| crystal | space group | system | method | formation energy with respect to competing phases (PBEsol) [meV atom⁻¹] |
|---|---|---|---|---|
| SnBi<sub>2</sub>O<sub>6</sub> | No. 149 | compare: mixture | PBEsol against the same mixture relaxed again | 47 |
| TaFe<sub>2</sub>Si | No. 225 | compare: mixture | PBEsol against the same mixture relaxed again | 30 |
| AlIr<sub>5</sub>Sc<sub>2</sub>B<sub>2</sub> | No. 127 | compare: mixture | PBEsol against the same mixture relaxed again | -83 |
| Cu3CdAs4 | I-42m | compare: mixture | PBEsol against the same mixture relaxed again | 290 |
| Sm<sub>2</sub>La<sub>3</sub>Ca<sub>11</sub>O<sub>14</sub> | No. 99 | compare: mixture | PBEsol against the same mixture relaxed again | 12 |
| Ca<sub>2</sub>Si<sub>3</sub>S | No. 166 | compare: mixture | PBEsol against the same mixture relaxed again | 26 |
| Cu<sub>2</sub>Mn | No. 57 | compare: mixture | PBEsol against the same mixture relaxed again | 0.0 |
| AlCo<sub>7</sub> | No. 229 | compare: mixture | PBEsol against the same mixture relaxed again | 117 |
| LiZn2ScS4 | P3m1 | compare: mixture | PBEsol against the same mixture relaxed again | 30 |
| FeCoLi<sub>4</sub>S<sub>4</sub> | No. 1 | compare: mixture | PBEsol against the same mixture relaxed again | 114 |